Computed values

We ran DFT (r2SCAN) on a (110)-oriented surface of tetragonal Co2Rh in I4/mmm, no. 139 and found that its surface energy is 2.34 J/m2.

When a (100)-oriented surface of orthorhombic Na2Ni3Ge5 in Ibam, no. 72 (spin-restricted) is calculated with r2SCAN+rVV10, the surface energy is 0.90 J/m2.

When a (010)-oriented surface of orthorhombic PtSn3O8 in Pmn21, no. 31 is calculated with r2SCAN+rVV10, the surface energy is 1.71 J/m2.

When a (001)-oriented surface of tetragonal Mg2GeO4 (magnesium orthogermanate) in P4122, no. 91 is calculated with DFT (r2SCAN), the surface energy is 1.28 J/m2.